Computed values

harmonic transition-state theory on rev-vdW-DF2 run on the reaction Al(CH3)2* + MoOCl4* → Al(CH3)2Cl* + MoOCl3* on Mo(110) (remark: this method missed its lab check on barriers; the path may rise further; only an estimate, as no saddle converged; further bonds break past the saddle) finished: log10 of the forward rate constant in s⁻¹ at 200 °C, per site at unit coverages = 7.9, log10 of the forward rate constant in s⁻¹ at 300 °C, per site at unit coverages = 8.6, log10 of the forward rate constant in s⁻¹ at 400 °C, per site at unit coverages = 9.1, log₁₀(k_−1/s⁻¹), reverse step, per site with θ = 1 for each reacting adsorbate, T = 300 °C = 4.2
ωB97M-V/C-PCM//B3LYP-D4 run on aqueous cleavage of the In-O bond of In(OH)2(H2O)-OZn(OH)(H2O)2 (a cluster model of an oxide of In, Ga, Zn or Sn, such as IGZO or ITO) by H3PO4, 3 further explicit waters, etchant at 1 mol/L, a path on which the metal first binds the new group (remark: this method missed its lab check; the change with temperature is unreliable; the metal has fewer neighbors than in many solids, so may react far more easily than its film; the metal may hold too few waters; ωB97M-V's barriers on metals are below measured ones; forms with a further bridge, which can be much lower, were left out) finished: log10 of the Eyring rate constant per bond (s⁻¹) at 80 °C and 1 M etchant = 7.1, log10 of the Eyring rate constant per bond (s⁻¹) at 160 °C and 1 M etchant = 8.2
HSE06 on r2SCAN geometries run on 4H-SiC (P63mc) with Sb on 6.25% of the Si sites (3.0×10²¹ cm⁻³), periodic array of neutral dopants, site beside 4 C (quasi-cubic), at the undoped r2SCAN lattice, site symmetry 3m, no spin-orbit coupling (remark: not checked against measurements; another form is close in energy, and other methods may prefer it) finished: ratio of doped to pristine band group velocity at the Fermi level, with supercell folding corrected for = 1, band-unfolding weight on the Fermi surface = 94 %, Sb-derived fraction of the band at the Fermi level EF = 19 %, replaced-atom character of the undoped band at the Fermi surface = 4.6 %
DD-PBE0 run on a-In-Zn-O (In:Zn = 1:2) containing an O_i defect, at a site where it rests at charge 0 as a peroxide ion, with O bonded to In at 2.23 Å, In at 2.32 Å, and O bonded to In at 2.19 Å, In at 2.29 Å, In at 2.41 Å (remark: a learned potential made the glass; not checked against measurements, and a related check on crystals missed; a single hole may be bound too weakly; one site in one model) finished: (0/1−) CTL below the CBM = 0.64 eV, (1−/2−) CTL below the CBM = 1.40 eV, (0/1−) CTL above the VBM = 2.28 eV, (1−/2−) CTL above the VBM = 1.52 eV
r2SCAN+rVV10 run on tetragonal (P42/nmc) ZrO2 with Al on 12.5% of the cation sites and compensating vacancies on 3.12% of the O sites, with the dopants filling adjacent cation planes in turn, normal to the polar phase's b axis, stress-free, Zr28Al4O62 cell (remark: not checked against measurements) finished: shortest pseudocubic lattice parameter = 5.029 Å, second-longest pseudocubic lattice parameter = 5.074 Å, maximum pseudocubic lattice parameter = 5.141 Å
HISS + one-dimensional multiphonon theory with HSE06 coupling run on alpha-quartz silicon dioxide, Feᵢ, net spin 3 μB at charge -1 and 2 μB at charge -2, in a metastable form at charge -1 (remark: a real capture probably passes through an excited state; the repulsion is overstated; such values missed their lab check badly, and real capture can be far faster) finished: electron trapping cross-section at 300 K, direct multiphonon mechanism, trap charge -1 before capture = 4.5e-19 cm²
PBEsol run on β-Si₃N₄(0001) with 6.0 NH₂/nm² and 6.0 NH/nm², band of the bend of NH bonded to two Si (one mode per cell) at the reacting site after the step N-MoF5* + NH3 → N-MoF4(NH2)* + HF (earlier: MoF6 binds at N-H and loses F as HF; one surface proton had also moved), 1.5 nm² cell (remark: not checked against measurements; the product may have lower forms) finished: per-cell infrared absorption intensity for light polarized normal to the surface = 2.9 km/mol
DD-PBE0 run on substitutional Cl at the O site in amorphous InGaZnO₄, at an O site originally bonded to Ga at 1.93 Å, Zn at 1.95 Å, Ga at 1.97 Å, Fermi level at the conduction band minimum, against ½Cl2 and ½O2 (remark: a learned potential made the glass; not checked against measurements; one site in one model; includes a lasting rearrangement of the glass) finished: defect formation energy E^f[X^q] for q = -1 = 2.41 eV
rev-vdW-DF2 + harmonic transition-state theory run on upward diffusion of subsurface carbon at the Ni/Si-terminated (111) facet of NiSi, axes b < a < c, 1.3 C atoms/nm², from its most stable site up to 2.15 Å deep to that on the surface (remark: not checked against measurements; a host atom moved far off its site; the saddle leads to a state with a displaced host atom) finished: log₁₀ k (T = 200 °C, k in s⁻¹) = 5.2, log₁₀ k (T = 300 °C, k in s⁻¹) = 6.6, log₁₀ k (T = 400 °C, k in s⁻¹) = 7.5
r2SCAN+rVV10 run on freestanding (101)-oriented rutile SnO₂ (P42/mnm) film 6 cation layers thick, with 1 HCl taken up on each face per 27 Å² cell (remark: not checked against measurements) finished: ⟨dM–OH⟩ for surface μ_2-OH = 2.07 Å, average Bader charge per surface OH group with 2 cation neighbors = -0.64 e
B2GP-PLYP-D3(BJ)//ωB97X-D3(BJ) run on the gas-phase ion-pair formation e⁻ + Ti(NH2)(NMe2)2 → Ti(NH2)(NMe2)⁺ + NMe2⁻ + e⁻ (remark: not checked against measurements) finished: thermochemical threshold Eth(0 K) = 9.15 eV
r2SCAN run on amorphous oxide with a metal composition of In:Ga:Zn = 3:1:2, O atom (bonded to 3 In and 1 Zn; 3.99 Å from the defect) at interstitial H (charge +1; as a hydroxyl; nearest metals Zn at 2.4 Å, In at 2.5 Å, Ga at 2.6 Å, Ga at 2.9 Å and In at 2.9 Å) (remark: not checked against measurements; a learned potential made the glass; includes a lasting rearrangement of the glass; without the cell's charged background, about 0.2 eV higher per unit of positive charge; with the core hole its sign may differ) finished: initial-state O 1s core-level shift (CLS) from the mean O binding energy in the defect-free film = 0.14 eV, initial-state chemical shift of the O 1s XPS binding energy from the same atom's defect-free value = -0.11 eV